[hybrid DFT (HSE06)] cubic GaP, silicon–silicon complex (Si_Ga–Si_Ga), in its lowest form at each charge (remark: the pair may not be bound; not checked against measurements): transition level above valence band (+2/+1) = 1.71 eV, pressure coefficient of the transition level's height above the valence band (+2/+1) = -7 meV/GPa, pressure coefficient of the transition level's depth below the conduction band (+2/+1) = -13 meV/GPa
[rev-vdW-DF2] isolated Ge atom adsorbed on the basal plane of single-layer 1T-ZrS2 (remark: not checked against measurements): adsorption energy from the free atom (negative if bound) = -2.860 eV
[hybrid DFT (HSE06)] beta-Si3N4 (space group P6_3/m, #176), hafnium–germanium complex (Hf_Si–Ge_Si), in its lowest form at each charge (remark: not checked against measurements): change in formation energy at a hydrostatic volume change of -1.5% (charge -2, Fermi level at the valence band top) = 388 meV, change in formation energy at a hydrostatic volume change of +1.5% (charge -2, Fermi level at the valence band top) = -403 meV, change in formation energy at -2% biaxial strain in the (001) plane (charge -2, Fermi level at the valence band top) = 1166 meV, change in formation energy at +2% biaxial strain in the (001) plane (charge -2, Fermi level at the valence band top) = -1259 meV, change in formation energy at -1% strain under uniaxial stress along [100] in the most favourable orientation (charge -2, Fermi level at the valence band top) = 80 meV, change in formation energy at +1% strain under uniaxial stress along [100] in the most favourable orientation (charge -2, Fermi level at the valence band top) = -276 meV
[rev-vdW-DF2] Zn(C2H5)2(ads) → Zn(C2H5)(ads) + C2H5(ads) on Zn-covered Rh(111), initial Zn coverage 15.9 atoms nm⁻², 1.01 nm² cell (remark: this method missed its lab check on clean surfaces' barriers): activation barrier from the adsorbed reactant = 0.20 eV, energy of the transition state relative to the gas-phase reactant = -0.26 eV
[TASK on r2SCAN geometries] F-43m ZnTe host with lithium incorporated at 1.56% of the zinc lattice positions (2.8×10²⁰ cm⁻³), periodic array of neutral dopants, at the undoped r2SCAN+rVV10 lattice, no spin-orbit coupling (remark: not checked against measurements): number of free holes per dopant = 1
[transition-state theory on RPBE//r2SCAN+rVV10] alpha-cristobalite SiO2 (101) surface, single silanol coverage 4.9 /nm², reaction O-WF5* + AlMe3 → O-WMeF4* + AlMe2F (ligand swap with a co-reactant; following O-H* + WF6 → O-WF5* + HF; the grafted W is bonded to one O of the surface), 1.63 nm² cell (remark: not checked against measurements; a higher saddle may lie on the way; a lower path may exist): log10 of the rate of crossing the barrier in s⁻¹ (from the gas at 1 Torr, per free site, 100 °C) = -12.4, log10 of the rate of crossing the barrier in s⁻¹ (from the gas at 1 Torr, per free site, 200 °C) = -10.1, log10 of the rate of crossing the barrier in s⁻¹ (from the gas at 1 Torr, per free site, 300 °C) = -8.6, log10 of the rate of crossing the barrier in s⁻¹ (from the gas at 1 Torr, per free site, 400 °C) = -7.5
[r2SCAN on HSE06 geometries] monoclinic HfO2, scandium–carbon complex (Sc_Hf–C_O), charge +2, spin 1/2, on the O site with 3 Hf at a mean 2.08 Å, about C1 symmetry, nucleus: Hf with 7 O at 2.07 to 2.21 Å, 2.9 Å from the atom with the most spin: net spin on the atom (in its Voronoi cell) = 0.011 electrons
[DFT (r2SCAN)] a-In–Ga–Zn–O with cation ratio In:Ga:Zn = 2:3:1, O atom (bonded to 1 In, 1 Ga and 2 Zn; 2.95 Å from the defect) at interstitial H (charge -1; as H on metal; nearest metals Ga at 1.7 Å, Zn at 1.7 Å, Ga at 2.5 Å, In at 3.5 Å and In at 3.6 Å) (remark: such values missed their lab check; a learned potential made the glass; usually not the lowest form at this charge; includes a lasting rearrangement of the glass): quadrupole coupling C_Q of ¹⁷O = -1.23 MHz, field-gradient asymmetry η = 0.72